{"compound": "monoclinic LuH2S2Cl", "space_group": "P21/m, monoclinic", "method": "hybrid DFT (HSE06)", "mean distance from the S site to its first shell of neighbours [Å]": 1.343}